DFT results

crystal & space group & functional & result \\
\hline
Cs2KNbSn5 & Cmcm & r2SCAN & ΔHf -0.22 eV atom⁻¹ \\
Tl3CrF6 & Fm-3m & r2SCAN+U & maximum local moment m_max 2.41 μ_B; μ0M 0.00 T; energy of the lowest non-ferromagnetic order relative to the ferromagnetic state -1 meV per magnetic atom \\
AcF3 & P63/m & r2SCAN+rVV10 & total magnetic moment per atom 0.00 μ_B/atom \\
CoUO3 & Pnma & r2SCAN+U & total magnetic moment per atom 0.00 μ_B/atom \\
Ac2MgSb4 & P-4m2 & r2SCAN+rVV10 & ΔHf -0.97 eV atom⁻¹ \\
NaLiGeO3 & C2 & r2SCAN & atomic volume 12.5 Å3/atom \\
CeAu4Bi & F-43m & r2SCAN & ΔHf -0.45 eV atom⁻¹ \\
Ti2OF4 & Immm & r2SCAN & total magnetic moment per atom 0.00 μ_B/atom \\
La2ZnFeO6 & P21/c & r2SCAN+U & maximum local moment m_max 3.52 μ_B; μ0M 0.39 T; absolute value of the spin polarization at EF 100 %; energy of the lowest non-ferromagnetic order relative to the ferromagnetic state 28 meV per magnetic atom \\
Ba3Pb4Te5Se2 & R-3m & HSE06 & computed bandgap 1.50 eV \\
Co2RhCl6 & Pnnm & r2SCAN & ΔHf -0.85 eV atom⁻¹ \\
Zr2MnAl3 & P63/mmc & r2SCAN & total magnetic moment per atom 0.00 μ_B/atom \\